{"compound": "Ho₂O₃(110) (Ia3̄) with a ZnTe(110) (F4̄3m) overlayer", "method": "r2SCAN+rVV10", "work of separation [J m-2]": 0.573, "shortest nearest-neighbor distance across the interface [Å]": 1.95, "dipole potential step across the interface [eV]": 1.62}
{"compound": "Cu(100) (Fm3̄m) with a ZrPtGe(100) (Pnma) overlayer, lattice match 4", "method": "r2SCAN+rVV10", "work of separation [J m-2]": 3.25, "shortest nearest-neighbor distance across the interface [Å]": 2.56, "work function difference (ZrPtGe minus Cu) [eV]": -0.933}
{"compound": "TmIn₃(111) (Pm3̄m)/InSe(0001) (R3m) interface", "method": "r2SCAN+rVV10 with HSE06 band edges", "remark": "this method failed a lab check: a barrier's change between two metals on one substrate; 4f levels left out", "Schottky barrier Φn [eV]": -0.163, "Schottky barrier Φp [eV]": 1.29}
{"compound": "ZnAl₂Se₄(100) (I4̄) with a Pd₄Se(100) (P4̄2₁c) overlayer", "method": "r2SCAN+rVV10", "remark": "this method failed a lab check: work of separation", "work of separation [J m-2]": 1.58}
{"compound": "Pnnm CaCl2(110) on R-3m B6P(10-11)", "method": "r2SCAN+rVV10", "shortest nearest-neighbor distance across the interface [Å]": 1.85, "dipole potential step across the interface [eV]": 0.0132}
{"compound": "ZrSi₂(010) (Cmcm)/Li₃Sb(100) (Fm3̄m) interface", "method": "r2SCAN+rVV10 with HSE06 band edges", "remark": "this method failed a lab check: a barrier's change between two metals on one substrate", "Schottky barrier Φn [eV]": 0.697, "Schottky barrier Φp [eV]": 0.331}
{"compound": "P6/mmm AlB2(10-11) on Pa-3 CuS2(110), fit 2", "method": "r2SCAN+rVV10", "work of separation [J m-2]": 1.66, "shortest nearest-neighbor distance across the interface [Å]": 1.87, "work function difference (AlB₂ minus CuS₂) [eV]": -1.17}
{"compound": "AlGaN₂(010) (Pmc2₁) [wurtzite (10-10)]/Sr₃As₄(010) (Fdd2) heterostructure, lattice match 2", "method": "r2SCAN+rVV10 with HSE06 band edges", "hole barrier from AlGaN₂ into Sr₃As₄ [eV]": -1.50, "electron barrier from Sr₃As₄ into AlGaN₂ [eV]": 1.75}
{"compound": "R-3m Pt2Te3(0001) on Fm-3m MgO(100)", "method": "r2SCAN+rVV10", "shortest nearest-neighbor distance across the interface [Å]": 3.27, "dipole potential step across the interface [eV]": 0.487}
{"compound": "Fd-3m ZnGa2O4(111) on Cm ScAl3N4(010) [wurtzite (11-20)]", "method": "r2SCAN+rVV10 with HSE06 band edges", "hole barrier from ZnGa₂O₄ into ScAl₃N₄ [eV]": -1.27, "electron barrier from ScAl₃N₄ into ZnGa₂O₄ [eV]": -1.89}
{"compound": "IrO₂(100) (P4₂/mnm) with a LaSb(100) (Fm3̄m) overlayer, lattice match 3", "method": "r2SCAN+rVV10", "work of separation [J m-2]": 2.60, "shortest nearest-neighbor distance across the interface [Å]": 2.06, "work function difference (LaSb minus IrO₂) [eV]": -2.33}
{"compound": "CaTe(100) (Fm3̄m)/HfSiO₄(110) (I4₁/amd) heterostructure", "method": "r2SCAN+rVV10 with HSE06 band edges", "hole barrier from CaTe into HfSiO₄ [eV]": 4.75, "electron barrier from HfSiO₄ into CaTe [eV]": -0.519}
{"compound": "Y₂Ge₂O₇(100) (P4₃2₁2) with a HfSiO₄(100) (I4₁/amd) overlayer", "method": "r2SCAN+rVV10", "work of separation [J m-2]": 1.47, "shortest nearest-neighbor distance across the interface [Å]": 1.88, "dipole potential step across the interface [eV]": -0.177}
{"compound": "RbOCN", "space_group": "Ima2", "method": "DFT (r2SCAN)", "theoretical band gap [eV]": 5.22}
{"compound": "PdSe2 on MoTeS", "method": "r2SCAN+rVV10 with HSE06 band edges", "electron barrier from MoTeS into PdSe₂ [eV]": 0.963}
{"compound": "Mo₂C(010) (Pbcn)/GaN(110) (F4̄3m) interface", "method": "r2SCAN+rVV10 with HSE06 band edges", "remark": "this method failed a lab check: a barrier's change between two metals on one substrate", "Schottky barrier Φn [eV]": 0.802, "Schottky barrier Φp [eV]": 2.20}
{"compound": "MgB₇(010) (Imma) with a MgCu₂(110) (Fd3̄m) overlayer", "method": "r2SCAN+rVV10", "shortest nearest-neighbor distance across the interface [Å]": 2.04, "dipole potential step across the interface [eV]": 0.578}
{"compound": "Ba1 Ga6 Ir1", "space_group": "P4/mmm, tetragonal", "method": "DFT (r2SCAN)", "mean atomic volume [Å^3/atom]": 20.0}
{"compound": "R-3c IrF3(10-14) on F-43m InP(110)", "method": "r2SCAN+rVV10 with HSE06 band edges", "hole barrier from IrF₃ into InP [eV]": -0.471, "electron barrier from InP into IrF₃ [eV]": 1.38}
{"compound": "Sr₃V₂O₈(0001) (R3̄m) with an In(101) (I4/mmm) overlayer", "method": "r2SCAN+rVV10", "shortest nearest-neighbor distance across the interface [Å]": 2.46, "dipole potential step across the interface [eV]": 2.12}
{"compound": "ZnTe(110) (F4̄3m) with a KPrS₂(101̄4) (R3̄m) overlayer, lattice match 2", "method": "r2SCAN+rVV10", "work of separation [J m-2]": 0.412, "shortest nearest-neighbor distance across the interface [Å]": 2.38, "dipole potential step across the interface [eV]": -1.21}
{"compound": "Pm-3m BaNbO3(100) on P63/mmc PtSb(10-10)", "method": "r2SCAN+rVV10", "work of separation [J m-2]": 1.21, "shortest nearest-neighbor distance across the interface [Å]": 3.06, "work function difference (BaNbO₃ minus PtSb) [eV]": -2.53}
{"compound": "BiRu/a-HfO₂ stack", "method": "DFT (r2SCAN)", "remark": "a learned potential made the glass", "work function of the separated electrode [eV]": 4.02, "work of adhesion Wad for rigid separation [J m-2]": 0.154}
{"compound": "P-4m2 Ga2AsP(100) [zincblende (110)] on F-43m YNiBi(110)", "method": "r2SCAN+rVV10 with HSE06 band edges", "hole barrier from Ga₂AsP into YNiBi [eV]": -0.718, "electron barrier from YNiBi into Ga₂AsP [eV]": 0.823}
{"compound": "LiRhO₂(101̄4) (R3̄m)/SrF₂(110) (Fm3̄m) heterostructure", "method": "r2SCAN+rVV10 with HSE06 band edges", "hole barrier from LiRhO₂ into SrF₂ [eV]": 4.32, "electron barrier from SrF₂ into LiRhO₂ [eV]": -1.37}
{"compound": "Pnma TiSi(110) on F-43m InP(110)", "method": "r2SCAN+rVV10 with HSE06 band edges", "remark": "this method failed a lab check: a barrier's change between two metals on one substrate", "Schottky barrier Φn [eV]": 0.494, "Schottky barrier Φp [eV]": 0.888}
{"compound": "Ge₀.₈₁₂₅Si₀.₁₈₇₅/Ge interface on Ge(001)", "method": "HSE06+SOC", "electron barrier from Ge0.8125Si0.1875 into Ge [eV]": 0.00911, "hole barrier from Ge0.8125Si0.1875 into Ge [eV]": -0.117, "theoretical bandgap of Ge0.8125Si0.1875 [eV]": 0.824, "theoretical bandgap of Ge [eV]": 0.716}
{"compound": "W(110) deposited on tetragonal zirconia-structured HfO₂(001)", "method": "r2SCAN+rVV10 with HSE06 band edges", "Schottky barrier Φn [eV]": 2.10}
{"compound": "Li₂O(111) (Fm3̄m)/SiO₂(101̄0) (P3₂21) heterostructure", "method": "r2SCAN+rVV10 with HSE06 band edges", "hole barrier from Li₂O into SiO₂ [eV]": 1.85, "electron barrier from SiO₂ into Li₂O [eV]": 0.653}
{"compound": "Pr₂O₂S(011̄1) (P3̄m1)/SnO₂(100) (P4₂/mnm) heterostructure", "method": "r2SCAN+rVV10 with HSE06 band edges", "remark": "4f levels left out", "hole barrier from Pr₂O₂S into SnO₂ [eV]": 2.51, "electron barrier from SnO₂ into Pr₂O₂S [eV]": 3.53}
{"compound": "RbH(100) (Fm3̄m)/InP(100) (F4̄3m) heterostructure", "method": "r2SCAN+rVV10 with HSE06 band edges", "hole barrier from RbH into InP [eV]": -1.60, "electron barrier from InP into RbH [eV]": 0.917}
{"compound": "AuI(001) (P4₂/ncm)/AlSb(110) (F4̄3m) heterostructure, lattice match 2", "method": "r2SCAN+rVV10 with HSE06 band edges", "hole barrier from AuI into AlSb [eV]": -0.281, "electron barrier from AlSb into AuI [eV]": 0.267}